Calculated properties

Task: estimate the DFT-PBEsol result for Ba2Os2Cu4P5 [I4/mmm].
Answer: crystallographic density D$_{x}$ 7.65 g cm⁻³, decomposition energy ΔE$_{d}$ (compound minus competing phases) 51 meV/atom and Fermi-level density of states 0.50 per eV per atom

Q: What does GW (G₀W₀@r²SCAN) give for Ag14In6Ga7IrO28 [P-3] (start: r²SCAN)?
A: The computed energy gap is 1.15 eV.